DFT results

Formula & Space group & Case & Theory & Remark & Result \\
\hline
tetragonal Ba2Ag2TeSF2 & No. 99 & CB electrons & r2SCAN + SOC & - & Seebeck coefficient α for a doping density of 1e+18/cm³ at 600 K -459 μV K⁻¹; Seebeck coefficient α for a doping density of 1e+19/cm³ at 600 K -265 μV K⁻¹; Seebeck coefficient α for a doping density of 1e+20/cm³ at 600 K -103 μV K⁻¹ \\
Cs2NiF6 & Fm-3m & holes & r2SCAN+U + SOC & The holes are so heavy that they may hop rather than move in bands, which the calculation assumes & Seebeck coefficient α for a doping density of 1e+18/cm³ at 900 K 927 μV K⁻¹; Seebeck coefficient α for a doping density of 1e+19/cm³ at 900 K 728 μV K⁻¹; Seebeck coefficient α for a doping density of 1e+20/cm³ at 900 K 530 μV K⁻¹; Seebeck coefficient α for a doping density of 1e+21/cm³ at 900 K 333 μV K⁻¹ \\
tetragonal PrZn2Al2 & No. 139 & - & DFT (r2SCAN) & - & dω/dP of the highest-frequency phonon 6.3 cm-1/GPa; Grüneisen parameter γ_i of the highest-wavenumber mode 1.90; minimum of −∂ln ω_i/∂ln V over modes with ω_i ≥ 50 cm-1 1.43; K_0 84 GPa \\
Ga-jadeite (NaGaSi2O6) & - & - & DFT (r2SCAN) & - & Fröhlich coupling constant α for electrons 1.93; e⁻ polaron binding energy 155 meV; polaronic electron mass 0.62 m_e; hole Fröhlich coupling constant 5.68; averaged LO-phonon energy E_LO 78 meV \\
β-beryllium iodide & - & - & r2SCAN+rVV10 & - & one-dimensional r.m.s. amplitude of vibration of beryllium atoms at 0 K 0.074 Å; one-dimensional r.m.s. amplitude of vibration of iodine atoms at 0 K 0.046 Å \\
tetragonal MgZnTe2 & No. 122 & - & r2SCAN+rVV10 and r2SCAN & - & maximum thickness-shear-mode (TSM) coupling coefficient k² 0.2 %; largest effective transverse piezoelectric coefficient of a clamped film 0.06 C m⁻²; maximum energy harvesting figure of merit 0.1 GPa \\
monoclinic Cu2In2SeS3 & No. 5 & 300 K & DFT (r2SCAN) & - & lattice thermal conductivity along the a axis 7.5 W m⁻¹ K⁻¹; lattice thermal conductivity along [010] 6.2 W m⁻¹ K⁻¹; lattice thermal conductivity κ_l in the c direction 6.9 W m⁻¹ K⁻¹ \\
tetragonal Na2Li(NH2)3 & No. 84 & - & DFT (r2SCAN) & - & energy above hull (E_hull) 0.0 meV atom⁻¹; cohesive energy 3.15 eV atom⁻¹; theoretical density 1.61 g/cm³ \\
bütschliite K2Ca(CO3)2 & - & - & DFT (r2SCAN) & - & average ion-clamped dielectric constant 2.50; mean static relative permittivity ε_s 6.6; mean polar optical phonon energy 50 meV; ⟨ħω_ph⟩ 60 meV \\
tetragonal CaRu2As2 & No. 139 & CB electrons & r2SCAN + SOC & The undoped crystal's own electrons and holes change the coefficient by 10 μV/K or more up to 10²¹ per cm³ at 300 K, up to 10²¹ at 600 K and up to 10²¹ at 900 K, and the second set's often at heavier doping and lower temperature too. Those values hang on the overlap, and on giving electrons and holes the same relaxation time. r2SCAN can close a real gap. HSE06 gives these bands no gap & Seebeck coefficient α for a doping density of 1e+18/cm³ at 900 K -4 μV K⁻¹; Seebeck coefficient α for a doping density of 1e+19/cm³ at 900 K -4 μV K⁻¹; Seebeck coefficient α for a doping density of 1e+20/cm³ at 900 K -4 μV K⁻¹; Seebeck coefficient α for a doping density of 1e+21/cm³ at 900 K -3 μV K⁻¹ \\
tetragonal Sr2Ag2SeSF2 & No. 99 & - & DFT (r2SCAN) & - & Fröhlich coupling constant α for electrons 2.02; e⁻ polaron binding energy 55 meV; polaronic electron mass 0.50 m_e; hole Fröhlich coupling constant 4.21; hole polaron binding energy 123 meV; averaged LO-phonon energy E_LO 26 meV \\
orthorhombic SrCaZnSbAs & No. 36 & 300 K & r2SCAN+rVV10 & - & lattice thermal conductivity along the a axis within a single 100 nm grain 1.8 W m⁻¹ K⁻¹; b-axis κ_ph within one 100 nm crystallite 0.99 W m⁻¹ K⁻¹; c-axis lattice thermal conductivity of a single 100 nm grain 1.4 W m⁻¹ K⁻¹ \\